We ran PBEsol on rhombohedral BaTiO3 in R3m (remark: doubtful) and found that its birefringence (ne − no) is -0.085. In the lab, BaTiO3 (P4mm) shows a size of the birefringence of 0.097 (single crystal, at 450 nm).
We ran LDA on rocksalt lead monotelluride in Fm-3m and found that its birefringence (ne − no) is 0.000.